vdW-DF-cx run on Fe2YSi2 (I4/mmm) finished: D(E) averaged from about 0.2 eV below to about 0.2 eV above E_F = 0.877 states/eV per atom